CrNbO4 (space group I-4m2)
functional: GGA-PBEsol
volume: 11.8 Å³/atom

Fe-Ni compound Fe$_5$Ni$_2$ (space group C2/m, monoclinic)
functional: PET-OMat-S (machine-learned potential)
volume: 11.5 Å³/atom

rubidium tungsten oxide (RbWO$_3$) (space group Pm$\bar{3}$m, cubic)
functional: GGA-PBEsol
volume: 12.4 Å³/atom

ordered Ga$_{0.5}$Al$_{0.5}$As$_{0.25}$P$_{0.75}$ (space group Fmm2, orthorhombic)
functional: SevenNet-l3i5 (machine-learned potential)
volume: 21.4 Å³/atom